Simulation summary

Hg5TeSe4 [I-4] by r2SCAN+rVV10 -> net moment 0.00 μB/atom
Hf3Al3N [Fd-3m] by r2SCAN -> net moment 0.00 μB/atom
Mg3Au2In [P-3m1] by r2SCAN -> net moment 0.00 μB/atom
LaYTe3 [Cmcm] by r2SCAN+rVV10 -> net moment 0.00 μB/atom
SrSmCoO4 [I4mm] by r2SCANh (remark: 4f moments left out) -> net moment 0.00 μB/atom
Dy2O2IBr [P4mm] by r2SCAN+rVV10 (remark: 4f moments left out) -> net moment 0.00 μB/atom
Al2SiTe [P-3m1] by r2SCAN+rVV10 -> net moment 0.00 μB/atom
La3ScO6 [R-3] by HSE06 -> net moment 0.00 μB/atom
La4P3Se [Cmmm] by r2SCAN -> net moment 0.00 μB/atom
Zr4GaP [P4/mcc] by r2SCAN -> net moment 0.00 μB/atom
Tm2RuSn2 [C2/m] by r2SCAN+rVV10 (remark: 4f moments left out) -> net moment 0.00 μB/atom
NaSi2P3 [Cmc21] by r2SCAN+rVV10 -> net moment 0.00 μB/atom
PbBi2Nb2O9 [Cmc21] by HSE06 -> net moment 0.00 μB/atom
BaIrGa6 [P4/mmm] by r2SCAN -> net moment 0.00 μB/atom
GeSi7 [P-43m] by HSE06 -> net moment 0.00 μB/atom
BiMnAlO5 [Pbam] by r2SCAN+U -> net moment 0.00 μB/atom